DFT results

Task: estimate the r²SCAN+rVV10, averaged at 300 K result for manganese telluride in P6₃/mmc.
Answer: direction-averaged hole mass 0.43 m0
In experiments on MnTe (hexagonal, P63/mmc), the hole mass is 0.35 m_e (single crystal, 2.5e+17 carriers per cm³, 100 K, p-type, from thermopower and resistivity).

Q: What does DFT-r2SCAN give for Bi₂NbO₈As in I-4?
A: The density is 7.56 g/cm^3, the energy above the convex hull of competing phases is 7 meV/atom and the E_coh is 4.91 eV per atom.

Q: What does a learned potential, quasi-harmonic to first order, on a structure that the potential relaxed and DFT didn't give for NbP2 in C2/m?
A: The mean linear thermal expansivity at room temperature calculated with a machine-learned force field (MLFF) is 4.7 10⁻⁶/K, the mean linear thermal expansion coefficient from 300 to 1000 K predicted by a machine-learning potential is 5.4 10⁻⁶/K, the MLIP-predicted mode-averaged Gruneisen parameter at room temperature is 1.02 and the constant-volume temperature derivative of pressure at room temperature from a machine-learned force field is 2.26 MPa/K.

Task: estimate the DFT-r2SCAN result for Cd₂P₃Cl in C2/c.
Answer: electron effective mass 0.39 m0